With rev-vdW-DF2, we obtain for Sb on the Cr site (Sb<sub>Cr</sub>) in chromium silicon tritelluride [R-3] (1 of 6 replaced) a net spin moment of the cell of 15 μB and a largest spin moment on one atom of 3.044 μB. Calculations on a sheet of 2H-PbI2 [P-3m1] (1 layer) with PBE+D3(BJ) yield an electron effective mass of 0.27 m_e. Calculations on ordered Cd<sub>0.75</sub>Hg<sub>0.25</sub>Se<sub>0.75</sub>S<sub>0.25</sub> [Pm] with HSE06 yield a theoretical band gap of 0.76 eV. With LDA, we obtain for ordered NiSn<sub>0.125</sub>Ge<sub>0.125</sub>Si<sub>0.75</sub> [Amm2] (remark: doubtful: it includes the strain energy of another functional's geometry) an energy of mixing from Ni4GeSi3 and Ni4SnSi3 in the Pmm2 structure of 4.376 meV/atom. Calculations on the (001) surface plane of InScAl<sub>2</sub>O<sub>6</sub> [P2<sub>1</sub>/c] (5.1 Å thick film) with vdW-DF-cx yield an electron affinity of 4.38 eV. Calculations on AlRhTa2O8 [Imm2] with GGA-PBEsol (remark: doubtful) yield a hole mass (harmonic mean over directions) of 1.497 m_e. Calculations on ordered Sn<sub>0.125</sub>Si<sub>0.375</sub>Ge<sub>0.5</sub> [P-43m] with LDA yield an energy of mixing from SiGe and SnGe in the F-43m structure of 32.65 meV/atom. Calculations on a freestanding sheet of SnMoS<sub>4</sub> [Cm] (N = 2 layers) with PBE+D3(BJ) yield a cleavage energy of 0.48 J/m2. With WC, we obtain for the (001) surface plane of G-phase MnAl<sub>12</sub> (3.7 Å thick film) a density of states within about 0.2 eV of the Fermi level of 0.563 states/eV per atom, a spin polarisation near the Fermi level of -36.68 % and a largest spin moment on one atom of 2.571 μB. With GGA-PBEsol, we obtain for the (001) surface plane of B33 ZrNi [Cmcm] (12.2 Å thick film) a density of states within about 0.2 eV of the Fermi level of 0.850 states/eV per atom. With r²SCAN, we obtain for SnSi<sub>3</sub>GeC<sub>3</sub> [Cm] a volume of 14.2 Å³/atom. Calculations on the (100) surface plane of ordered Mg<sub>0.2</sub>Cd<sub>0.2</sub>Zn<sub>0.6</sub>Se [Imm2] (4.1 Å thick film) with GGA-PBEsol yield an ionization potential of 5.75 eV. Calculations on Hf2PtCu [P4/mmm] with MACE-MPA-0 (machine-learned potential) yield a formation energy of -0.57 eV/atom. Calculations on a neutral Ga self-interstitial (Ga<sub>i</sub>) in Cu<sub>2</sub>ScGaO<sub>4</sub> [P-3m1] (32-atom host supercell, chemical potentials taken from the elemental phases) with GGA-PBE yield a formation energy of 2.44 eV. With optB88-vdW, we obtain for I on the S site (I<sub>S</sub>) (next to 3 Ta) in TaWS<sub>4</sub> [P-6m2] (1 of 16 replaced) a density of states within about 0.4 eV of the Fermi level of 0.255 states/eV per atom. Calculations on the (11-20) surface plane of ordered InP<sub>0.5</sub>As<sub>0.5</sub> [P3m1] (8.4 Å thick film) with PET-MAD-S 1.6 (machine-learned potential) yield a surface energy of 0.55 J/m2. With GGA-PBE, we obtain for the (001) surface plane of gamma-lithium metaaluminate (7.8 Å thick film) an electron affinity of 2.47 eV. Calculations on the (100) surface plane of Pt<sub>3</sub>Ni<sub>4</sub> [C2/m] (10.7 Å thick film) with r²SCAN (remark: doubtful: it includes the strain energy of another functional's geometry) yield a surface energy of 2.14 J/m2. Calculations on the (11-20) surface plane of WC-type tantalum monocarbide [P-6m2] (6.0 Å thick film) with r2SCAN+SOC (remark: doubtful: it includes the strain energy of another functional's geometry) yield a surface energy of 2.73 J/m2. Measurements on TaC (phase not stated) find a mean surface energy of 1.29 J/m² (1373 K). Calculations on Ti2CoAl3 [P4mm] with GGA-PBEsol (remark: without LO-TO splitting) yield a highest zone-center phonon of 381 cm-1. With GGA-PBE, we obtain for the (001) surface of MnP-type NiSi [Pnma] (11.3 Å film) a work function of 4.47 eV. Measurements on NiSi (Pnma) find a work function of 4.82 eV. Calculations on the (100) surface of NbAs2 [C2/m] (8.2 Å film) with GGA-PBE yield a surface energy of 1.38 J/m2. Calculations on the (11-20) surface plane of NiZnInBi [P3m1] (6.4 Å thick film) with GGA-PBEsol yield a mean distance to the nearest neighbour of 2.536 Å, a distance between the film's outermost nuclei of 4.765 Å and a shortest distance between two atoms of 2.457 Å. With GGA-PBE, we obtain for the (100) surface plane of TiNbO<sub>4</sub> [I-4m2] (5.9 Å thick film) a density of states within about 0.2 eV of the Fermi level of 0.377 states/eV per atom and a largest spin moment on one atom of 0.000 μB. Calculations on the (100) surface plane of PtCuAl<sub>4</sub> [I422] (6.0 Å thick film) with LDA yield a surface energy of 1.60 J/m2. With GGA-PBE, we obtain for P on the B site (P<sub>B</sub>) in LiRhB<sub>2</sub> [P-6m2] (1 of 12 replaced) (remark: doubtful: it includes the strain energy of another functional's geometry) a substitution energy of 1.01 eV. Calculations on the (111) surface of GdPt3 [Pm-3m] (11.8 Å film) with rev-vdW-DF2+U yield a magnetic moment of 1.77 μB/atom. With GGA-PBEsol, we obtain for Ca<sub>4</sub>Li<sub>7</sub>Al [P2/m] a volume of 25.6 Å³/atom. Calculations on Co substituting for Mn in MnB2 [P6/mmm] (1 in 8) with GGA-PBE (remark: not the ground state) yield a density of states within about 0.4 eV of the Fermi level of 0.427 states/eV per atom, a spin polarisation near the Fermi level of -9.21 %, a net spin moment of the cell of 11.81 μB and a largest spin moment on one atom of 1.915 μB. Calculations on a freestanding sheet of Al<sub>6</sub>Te<sub>3</sub>Se<sub>2</sub>S with r²SCAN (remark: doubtful: the cell and its end members may not have kept one structure) yield an energy of mixing from Al2TeSe and Al2TeS as such sheets of -2.163 meV/atom. With GGA-PBEsol, we obtain for the (11-20) surface plane of ordered In<sub>0.25</sub>Ga<sub>0.25</sub>Al<sub>0.5</sub>N [P3m1] (6.5 Å thick film) an electron affinity of 4.16 eV. With HSE06@PBE, we obtain for a sheet of MgHgI4 [P21/m] (2 layers) an electron affinity of 4.05 eV.